Calculated properties

Task: estimate the PBEsol on HSE06 geometries result for a Co_Ge center in germanium (at the measured lattice, charge -1, spin 1, about C3v symmetry, nucleus: Ge with 1 Co at 2.39 Å and 3 Ge at 2.44 to 2.46 Å, 2.39 Å from the atom with the most spin) (remark: a mean over unlike nuclei or directions; sensitive to the k-mesh; rough, as it's sensitive to the k-mesh; the isotropic part lacks core polarization).
Answer: ⁷³Ge Fermi contact hyperfine interaction 3.13 MHz and uniaxial part (A∥ − A_iso)/2 of the Ge-73 hyperfine tensor 0.94 MHz

Q: What does r²SCAN give for an O vacancy occupied by a single H atom in amorphous In-Ga-Sn-O (In:Ga:Sn = 4:1:1) (mean across sites) (remark: a learned potential made the glass; not checked against measurements; leaves out levels buried in the valence band, so may be too shallow; some of its traps are shallow in r2SCAN, and may ionise in a larger cell)?
A: The filled Kohn-Sham defect level relative to the conduction band minimum, charge -1 is -0.15 eV.

Q: What does r²SCAN give for N substituting for O near the a-HfO₂/a-In₃GaZn₂O₈ interface (d_int = 0.5 Å (in a-In₃GaZn₂O₈, from interface #1)) (remark: one site in one model; a metastable level in HSE06; the glass itself may hold the carrier; includes a wider rearrangement of the stack; its depth differs with its charge; the same calculation in HSE06 missed its lab check)?
A: The thermodynamic transition level ε(+5/+4) relative to the valence band maximum of amorphous In₃GaZn₂O₈ is 1.06 eV and the thermodynamic transition level ε(+4/+3) relative to the valence band maximum of amorphous In₃GaZn₂O₈ is 0.45 eV.

Task: estimate the r2SCAN ΔSCF on r2SCAN+rVV10 geometries result for a Ge atom (in Cl3Ge; bonded to 3 Cl, and to O of the surface) of reacted GeCl4 (split into Cl3Ge (on O and Zr) and Cl (on Zr)) on bare, unpassivated (1̄11) surface of the monoclinic polymorph of ZrO₂ (0.75 nm⁻² coverage) (remark: its lab check passed, but had no case like this; a 3p hole stands in for the 3d one; other products may be lower).
Answer: Ge 3d5/2 core-level binding energy (CLBE, from the surface's pre-adsorption vacuum level, aligned to one measured peak) 38.05 eV

Task: estimate the PBEsol on rescaled r2SCAN geometries result for a free-standing [0001] NW (diameter 0.95 nm) of hexagonal vanadium disilicide (P6₂22) (V₁₂Si₂₄ per period, 36 atoms in total) (remark: not checked against measurements).
Answer: energy per atom relative to the bulk crystal at 0 K 0.804 eV per atom and excess energy per unit nominal surface area at 0 K 2.46 J/m²

Q: What does RPBE//r2SCAN+rVV10 give for the etch step (*Si)3CH + CH3(g) → (*Si)3C• + CH4(g) (CH3• taking H) on H-terminated 4H-SiC(0001̄) (one H per surface C atom) (0.98 nm² surface cell) (remark: r2SCAN+rVV10 missed its lab check on barriers; on the hexagonally stacked one of this polytype's two terraces; semilocal DFT tends to lower or remove radicals' barriers)?
A: The ΔE‡ relative to the adsorbed reactants is 0.33 eV, the ΔETS vs. isolated reactants is 0.38 eV, the backward barrier from the surface-bound products is 0.78 eV and the overall activation energy (maximum energy rise from any state to any later state, desorption included) is 0.38 eV.

Task: estimate the r²SCAN result for O_i close to the Ge(001)–HfO₂ boundary (1.1 Å into the Ge from interface 1, the upper (001) face of Ge against HfO2, bonded to 2 Ge at charge +2, bonded to 1 Ge + 1 Hf at charge -2) (remark: one site in one model; one charge is only metastable; includes a wider rearrangement of the stack; its rebonding leaves an atom further out short of a bond; not converged with the cell's size; its depth differs with its charge; the same calculation in HSE06 missed its lab check).
Answer: thermodynamic charge-state transition energy (0/-1) from the top of the germanium valence band 1.33 eV, thermodynamic charge-state transition energy (0/-2) from the top of the germanium valence band 0.80 eV and thermodynamic charge-state transition energy (-1/-2) from the top of the germanium valence band 0.28 eV

Q: What does rev-vdW-DF2 give for the band of the antisymmetric deformation of CH3 bonded to Ga (4 modes per cell) at the reacting site after the step O-SiMe3* + GaMe3 → O-GaMe2* + SiMe4 (earlier: SiMe3(NMe2) binds at O-H and loses NMe2 as HNMe2) on OH-terminated α-cristobalite SiO₂(101) with 4.9 single Si-OH groups per nm² (cell area 1.6 nm²) (remark: such values missed their lab check in r2SCAN+rVV10; the product may have lower forms)?
A: The intensity-weighted band center in the harmonic approximation is 1406 cm^-1.

Task: estimate the HSE result for a Ca_Ga-Fe_Ga pair in gallium nitride (charge +1, spin 5/2, about Cs symmetry, nucleus: Ca with 4 N at 2.20 to 2.31 Å, part of the defect, 3.2 Å from the atom with the most spin) (remark: the ground state is unsure).
Answer: quadrupole coupling constant e²qQ/h of ⁴³Ca -3.54 MHz, ηQ 0.70, spin-up minus spin-down electron count in the atom's Voronoi cell 0.037 electrons, atomic s spin population ρs (PAW sphere) 0.007 electrons, l = 1 component of the spin population in the atom's PAW sphere 0.007 electrons and d-projected spin magnetization within the atom's PAW sphere 0.022 electrons

Task: estimate the DD-RSH-CAM + a hydrogenic model with r2SCAN's band mass result for an As_Te center in monoclinic BiSbTe₃ (P2/m) (ordered alloy, site 2n, 1 × Sb + 2 × Bi at ⟨d⟩ = 3.04 Å) (remark: an unsure finite-size correction; spin-orbit coupling matters here, and is left out; this method missed its lab check).
Answer: (0/-1) defect level above the top of the valence band 0.00 eV and (0/-1) defect level below the bottom of the conduction band 0.47 eV

Task: estimate the HSE06 ΔSCF on r2SCAN geometries result for an O atom (neighbours In at 2.11 Å (which has 5 O), In at 2.23 Å (5 O), In at 2.30 Å (6 O), In at 2.31 Å (6 O); 2.41 Å from the defect) at interstitial H (charge -1; as H on metal; nearest metals In at 1.9 Å, In at 2.0 Å, In at 2.8 Å, Zn at 3.0 Å and In at 3.2 Å) in amorphous In-Zn oxide (In:Zn = 5:1) (remark: not checked against measurements; a learned potential made the glass; usually not the lowest form at this charge; includes a lasting rearrangement of the glass; without the cell's charged background, about 0.2 eV higher per unit of positive charge).
Answer: O 1s binding energy relative to the average for oxygen in the defect-free film -0.27 eV

Task: estimate the HSE result for an As vacancy near the interface of Al₂O₃ on As-terminated In₀.₅Ga₀.₅As(001) (6.8 Å deep in In₀.₅Ga₀.₅As, measured from interface 1 (upper As-terminated (001) face of In₀.₅Ga₀.₅As against Al₂O₃), 2 Ga + 2 In neighbours) (remark: one site in one model; one charge is only metastable; this method missed its lab check).
Answer: defect transition level (+3/+1) above EV of In₀.₅Ga₀.₅As -0.24 eV, depth of the (+3/+1) level below the In₀.₅Ga₀.₅As conduction band minimum 0.76 eV, thermodynamic transition level ε(+3/+1) relative to the valence band maximum of amorphous Al₂O₃ 3.82 eV, EC − Et (+3/+1, a-Al₂O₃) 1.62 eV, defect transition level (+2/+1) above EV of In₀.₅Ga₀.₅As -0.55 eV and depth of the (+2/+1) level below the In₀.₅Ga₀.₅As conduction band minimum 1.07 eV

Q: What does transition-state theory on r2SCAN+rVV10 with rev-vdW-DF2's prefactor give for one Re adatom on pristine θ-TaN(0001) with Ta termination (remark: this method missed its lab check on barriers; the slab's magnetism may be an artefact)?
A: The site-to-site jump frequency per path along the easiest direction at 25 °C is 4.7e+06 s⁻¹, the site-to-site jump frequency per path along the easiest direction at 100 °C is 6.3e+07 s⁻¹, the site-to-site jump frequency per path along the easiest direction at 250 °C is 1.2e+09 s⁻¹ and the site-to-site jump frequency per path along the easiest direction at 400 °C is 6.4e+09 s⁻¹.

Q: What does LAK on r2SCAN geometries give for an O atom (bonded to 4 In; 2.84 Å from the defect) at an O vacancy holding two H (charge +2; as one H on metal and a hydroxyl; the missing O was bonded to 3 In; nearest metals In at 2.2 Å, In at 2.3 Å, In at 2.4 Å, In at 3.2 Å and In at 3.2 Å) in amorphous In2O3 (remark: such values missed their lab check; a learned potential made the glass)?
A: The ¹⁷O quadrupolar coupling constant C_Q is -2.05 MHz.

Q: What does LAK on r2SCAN geometries give for a Ga atom (bonded to 4 O; 2.82 Å from the defect) at an O vacancy holding two H (charge 0; as two H on metals; the missing O was bonded to 2 Ga and 1 Zn; nearest metals Ga at 1.8 Å, Ga at 2.4 Å, Zn at 2.6 Å, Ga at 3.0 Å and Ga at 3.6 Å) in amorphous In-Ga-Zn oxide (In:Ga:Zn = 1:4:1) (remark: such values missed their lab check; a learned potential made the glass; includes a lasting rearrangement of the glass)?
A: The ⁷¹Ga C_Q is -16.2 MHz.

Q: What does RPBE//rev-vdW-DF2 give for Si2Cl6 adsorbed on Si-terminated CoSi2(111) precovered with 2.7 Me-amd per nm² (1.49 nm² cell, Me-amd: N,N'-dimethylacetamidinate) (remark: the same calculation in rev-vdW-DF2 missed its lab check on clean surfaces; the layer has a lower arrangement that the search missed)?
A: The energy of adsorption (negative = exothermic) is 0.73 eV.

Q: What does r²SCAN give for hexagonal ruthenium (P6₃/mmc) (under (112̄0)[0001] shear, all other stress components relaxed)?
A: The true shear stress τ at γ = 1.4% is 2.78 GPa, the true shear stress τ at γ = 3.5% is 6.87 GPa, the true shear stress τ at γ = 7% is 13.2 GPa and the true shear stress τ at γ = 10.5% is 17.8 GPa.

Q: What does r2SCAN on HSE06 geometries give for a Zn_Ga-Zn_Ga pair in beta-gallium(III) oxide (C2/m) (q = -1, S = 1/2, at the Ga site with 4 O neighbors (avg. 1.84 Å) and the Ga site with 4 O neighbors (avg. 1.84 Å), approximately Cs symmetry)?
A: The total net spin on gallium atoms is -0.01 electrons, the total net spin on oxygen atoms is 0.99 electrons and the total net spin on zinc atoms is 0.03 electrons.

Q: What does ωB97X-D3(BJ) give for the gas-phase ligand exchange Si(CH3)(OCH3)3 + Al(CH3)3 → Si(CH3)2(OCH3)2 + Al(CH3O)(CH3)2?
A: The activation entropy ΔS‡ at 298 K and 1 bar for the singlet pathway from isolated reactants is -229.6 J/(mol K) and the ZPE contribution to ΔH‡ relative to the separated reactants on the singlet surface is 11.7 kJ/mol.

Q: What does ωB97M-V/SMD//B3LYP-D4 give for the fourth transition state in the aqueous cleavage of the Ti-O bond of Ti(OSiH3)2(OH)-OSiH3 (a cluster model of a silicate of Ti) by H2O2 (keeping its O-O bond) (3 further explicit waters, etchant at 1 mol/L, a path on which the metal first binds the new group; at this point: H transfer)?
A: The Wiberg bond order (WBO) of the titanium–oxygen bond to the leaving group is 0.82, the partial charge on the central Ti from IAO population analysis is 1.44 e and the IAO atomic charge on the departing O atom is -0.91 e.

Q: What does optB86b-vdW give for a heterostructure of monolayer WS₂ on polar monolayer α-In₂Se₃ (√7 × √7 R19° on 2 × 2, polar layer strained to fit, switching from the away-from-WS₂ to the toward-WS₂ dipole state) (remark: not checked against measurements)?
A: The change in electrostatic potential difference (top vacuum minus bottom vacuum) is 2.027 V, the change in conduction band alignment (CBM of WS₂ referenced to the polar layer's CBM) is -0.919 eV and the variation of the average electric potential at the WS₂ atomic positions, measured from the corresponding polar-layer average is 0.943 V.

Q: What does r²SCAN give for hexagonal zinc oxide (P6₃mc) (WZ structure, constant hydrostatic P = 4 GPa, tension ∥ [0001], other σij relaxed, σ and ε referenced to the hydrostatic state at P)?
A: The Cauchy stress at 15% tensile strain is 28.9 GPa, the Cauchy stress at 17.5% tensile strain is 33.3 GPa, the Cauchy stress at 18.8% tensile strain is 34.5 GPa, the Cauchy stress at 20% tensile strain is 34.8 GPa, the Cauchy stress at 21.2% tensile strain is 33.6 GPa and the Cauchy stress at 22.5% tensile strain is 10.4 GPa.

Q: What does r2SCAN + Kubo-Greenwood on PBEsol geometries give for antisite mixing between the sublattices of cubic ruthenium aluminide (Pm3̄m) (LRO parameter S = 0.51 (S = 1 ordered, S = 0 random), ferromagnetic starting moments, static lattice, direction-averaged) (remark: not checked against measurements; some moments ended antiparallel, which may not be the lowest order; this functional tends to overestimate metals' moments; relaxed without spin)?
A: The spin-up residual resistivity (spin parallel to the initial moments) is 490 μΩ-cm and the residual resistivity ρ_↓ of the spin channel antiparallel to the initial magnetic moments is 510 μΩ-cm.

Task: estimate the B3LYP-D4/C-PCM result for IM2 along the aqueous-phase pathway for Si–N bond breaking by the H₂PO₄⁻ anion in the Si(NH₂)(OH)₂-NHSiH₃ cluster model of silicon nitride (3 further explicit waters, etchant at 1 mol/L, associative path; at this point: adduct).
Answer: Si–N distance to the leaving group 1.979 Å